Task: estimate the optPBE-vdW result for the (110) Sc6As2S surface (C2/m) (10.6 Å slab) (remark: doubtful: it includes the strain energy of another functional's geometry).
Answer: specific surface energy 1.46 J m-2

Q: What does DFT-PBEsol give for the (010) CsMgInAs2 surface (C2/m) (6.6 Å slab)?
A: The specific surface energy is 0.51 J m-2.

Task: estimate the PET-OMAD-S (machine-learned potential) result for the (100) SrB2C2 surface (I4/mcm) (10.8 Å slab).
Answer: specific surface energy 2.30 J m-2

Q: What does PET-OMat-S (machine-learned potential) give for the (010) Zn5SSe2Te2 surface (Cm) (8.2 Å slab)?
A: The specific surface energy is 0.24 J m-2.

Q: What does DFT-r2SCAN give for the (001) TiV surface (P4/nmm) (6.4 Å slab)?
A: The specific surface energy is 1.48 J m-2.

Task: estimate the MACE-MPA-0 (machine-learned potential) result for the (010) Ca2Mn2P2N surface (C2/m) (3.7 Å slab).
Answer: specific surface energy 1.32 J m-2

Q: What does DFT-r2SCAN give for the (100) surface of Ac4CoCl5 (Immm) (8.0 Å film)?
A: The specific surface energy is 0.58 J m-2.

Q: What does DFT-PBEsol give for the (010) Ag2SiTe3 surface (Imm2) (19.4 Å slab)?
A: The specific surface energy is 0.21 J m-2.

Q: What does DFT-PBEsol give for the (10-11) Au6AgSn8 surface (R-3) (13.1 Å slab)?
A: The specific surface energy is 0.50 J m-2.

Q: What does r2SCAN+SOC give for the (110) TaRhAl2 surface (P4/mmm) (12.4 Å slab)?
A: The specific surface energy is 2.18 J m-2.

Q: What does MACE-MPA-0 (machine-learned potential) give for the (100) MoRu4Al3 surface (I4/mmm) (6.4 Å slab)?
A: The specific surface energy is 2.41 J m-2.

Q: What does DFT-PBEsol give for the (10-10) La3RhAl3Ge2 surface (P-62m) (6.2 Å slab)?
A: The specific surface energy is 1.13 J m-2.

Q: What does DFT-HSE06 give for the (100) ScAlGe surface (C2/m) (12.3 Å slab) (remark: doubtful: it includes the strain energy of another functional's geometry)?
A: The specific surface energy is 1.05 J m-2.

Q: What does DFT (LDA) give for the (010) MgVO3 surface (Cmcm) (5.1 Å slab) (remark: doubtful: it includes the strain energy of another functional's geometry)?
A: The specific surface energy is 0.91 J m-2.

Q: What does DFT-HSE06 give for the (001) surface of WV2O6 (P42/mnm) (17.2 Å film) (remark: doubtful: it includes the strain energy of another functional's geometry)?
A: The specific surface energy is 1.80 J m-2.

Q: What does r2SCAN+SOC give for the (101) surface of Sc2ZrGa2 (P4/mbm) (12.3 Å film) (remark: doubtful: it includes the strain energy of another functional's geometry)?
A: The specific surface energy is 1.51 J m-2.